Q: What does r2SCAN+rVV10 with HSE06 band edges give for cubic C(110) on an As2Se3(010) substrate, fit 2?
A: The valence band offset ΔEv (positive if lower in As2Se3) is -1.19 eV and the conduction band offset ΔEc (positive if lower in As2Se3) is 2.15 eV.

Q: What does r2SCAN+rVV10 with HSE06 band edges give for WO3(001) on a Gd2Ti2O7(100) substrate (remark: 4f levels left out)?
A: The valence band offset ΔEv (positive if lower in Gd2Ti2O7) is -1.26 eV and the conduction band offset ΔEc (positive if lower in Gd2Ti2O7) is -4.08 eV.

Task: estimate the r2SCAN+rVV10 with HSE06 band edges result for RbBr(110) on a ZnTe(110) substrate.
Answer: valence band offset ΔEv (positive if lower in ZnTe) -2.14 eV and conduction band offset ΔEc (positive if lower in ZnTe) 1.19 eV

Q: What does r2SCAN+rVV10 with HSE06 band edges give for Ba3As2O8(01-12) on a GaAs(110) substrate?
A: The valence band offset ΔEv (positive if lower in GaAs) is -3.87 eV and the conduction band offset ΔEc (positive if lower in GaAs) is 1.10 eV.

Task: estimate the r2SCAN+rVV10 with HSE06 band edges result for P-3m1 MgO2H2(0001) on F-43m GaP(110).
Answer: valence band offset ΔEv (positive if lower in GaP) 0.00105 eV and conduction band offset ΔEc (positive if lower in GaP) 4.33 eV

Task: estimate the r2SCAN+rVV10 with HSE06 band edges result for MgAl2O4(100) on a ThO2(110) substrate, fit 2.
Answer: valence band offset ΔEv (positive if lower in ThO2) -0.625 eV and conduction band offset ΔEc (positive if lower in ThO2) 0.614 eV

Task: estimate the r2SCAN+rVV10 with HSE06 band edges result for rhombohedral Al2O3(0001) on an YSF(0001) substrate.
Answer: valence band offset ΔEv (positive if lower in YSF) -1.43 eV and conduction band offset ΔEc (positive if lower in YSF) 3.23 eV

Q: What does r2SCAN+rVV10 with HSE06 band edges give for AlP(110) on a GdScO3(100) substrate (remark: 4f levels left out)?
A: The valence band offset ΔEv (positive if lower in GdScO3) is 2.21 eV and the conduction band offset ΔEc (positive if lower in GdScO3) is -1.81 eV.

Task: estimate the r2SCAN+rVV10 with HSE06 band edges result for P21/c LaTaO4(100) on Pnma SrHfO3(001).
Answer: valence band offset ΔEv (positive if lower in SrHfO3) -1.57 eV and conduction band offset ΔEc (positive if lower in SrHfO3) -2.31 eV

Task: estimate the r2SCAN+rVV10 with HSE06 band edges result for AlPO4(10-10) on an AlN(11-20) substrate.
Answer: valence band offset ΔEv (positive if lower in AlN) -2.70 eV and conduction band offset ΔEc (positive if lower in AlN) -0.507 eV

Q: What does r2SCAN+rVV10 with HSE06 band edges give for As2S3(010) on a NbBO4(110) substrate?
A: The valence band offset ΔEv (positive if lower in NbBO4) is 2.92 eV and the conduction band offset ΔEc (positive if lower in NbBO4) is 1.32 eV.

Task: estimate the r2SCAN+rVV10 with HSE06 band edges result for CaS(100) on a CaCN2(01-12) substrate.
Answer: valence band offset ΔEv (positive if lower in CaCN2) 0.490 eV and conduction band offset ΔEc (positive if lower in CaCN2) -0.968 eV

Task: estimate the r2SCAN+rVV10 with HSE06 band edges result for Fm-3m NaCl(100) on Fm-3m BaO(100).
Answer: valence band offset ΔEv (positive if lower in BaO) -2.11 eV and conduction band offset ΔEc (positive if lower in BaO) 1.35 eV

Task: estimate the r2SCAN+rVV10 with HSE06 band edges result for BiGaO3(001) on a Si(110) substrate.
Answer: valence band offset ΔEv (positive if lower in Si) -1.80 eV and conduction band offset ΔEc (positive if lower in Si) 0.0226 eV

Task: estimate the r2SCAN+rVV10 with HSE06 band edges result for SrS(100) on an AlInAs2(100) [zincblende (110)] substrate.
Answer: valence band offset ΔEv (positive if lower in AlInAs2) -1.06 eV and conduction band offset ΔEc (positive if lower in AlInAs2) 0.956 eV

Q: What does r2SCAN+rVV10 with HSE06 band edges give for LiCl(100) on a PbSe(100) substrate, fit 2?
A: The valence band offset ΔEv (positive if lower in PbSe) is -3.43 eV and the conduction band offset ΔEc (positive if lower in PbSe) is 4.15 eV.

Task: estimate the r2SCAN+rVV10 with HSE06 band edges result for SnSe2(0001) on a SrTiN2(001) substrate.
Answer: valence band offset ΔEv (positive if lower in SrTiN2) -0.624 eV and conduction band offset ΔEc (positive if lower in SrTiN2) -1.27 eV

Q: What does r2SCAN+rVV10 with HSE06 band edges give for R-3c AlF3(11-20) on P41212 SiO2(100), fit 3?
A: The valence band offset ΔEv (positive if lower in SiO2) is -4.01 eV and the conduction band offset ΔEc (positive if lower in SiO2) is -0.819 eV.

Task: estimate the r2SCAN+rVV10 with HSE06 band edges result for NaCl(100) on a Pb2OClF(010) substrate.
Answer: valence band offset ΔEv (positive if lower in Pb2OClF) -0.708 eV and conduction band offset ΔEc (positive if lower in Pb2OClF) 2.64 eV

Q: What does r2SCAN+rVV10 with HSE06 band edges give for KMgF3(100) on an AlInP2(100) [zincblende (110)] substrate, fit 4?
A: The valence band offset ΔEv (positive if lower in AlInP2) is -4.43 eV and the conduction band offset ΔEc (positive if lower in AlInP2) is 3.18 eV.

Task: estimate the r2SCAN+rVV10 with HSE06 band edges result for LiF(100) on a CaF2(111) substrate.
Answer: valence band offset ΔEv (positive if lower in CaF2) 0.0784 eV and conduction band offset ΔEc (positive if lower in CaF2) 2.43 eV

Q: What does r2SCAN+rVV10 with HSE06 band edges give for F-43m CdS(110) on Pnma ScAlO3(100)?
A: The valence band offset ΔEv (positive if lower in ScAlO3) is 2.00 eV and the conduction band offset ΔEc (positive if lower in ScAlO3) is -2.43 eV.

Q: What does r2SCAN+rVV10 with HSE06 band edges give for Pnma AlO2H(100) on C2/m Al2O3(100)?
A: The valence band offset ΔEv (positive if lower in Al2O3) is -1.07 eV and the conduction band offset ΔEc (positive if lower in Al2O3) is 0.147 eV.

Q: What does r2SCAN+rVV10 with HSE06 band edges give for KBr(100) on a SrSe(100) substrate?
A: The valence band offset ΔEv (positive if lower in SrSe) is -1.96 eV and the conduction band offset ΔEc (positive if lower in SrSe) is 0.621 eV.